First-principles data

compound & symmetry & case & functional & result & experimental value \\
\hline
WC-type MoP & - & uniaxial strain ∥ [0001]: -2.4% & DFT (PBEsol) & lowest optical phonon at the zone centre (negative if imaginary) 416.6 cm⁻¹ & - \\
LiNO3 & R-3c, rhombohedral & ε = +2.25% along [11-20], all other strain components zero & DFT (PBEsol) & lowest optical phonon at the zone centre (negative if imaginary) 122.0 cm⁻¹; mean electronic relative permittivity 2.683; long-wavelength refractive index (mean over directions) 1.638 & unstrained LiNO3 (R-3c): refractive index 1.735 (at 589 nm, in the basal plane) \\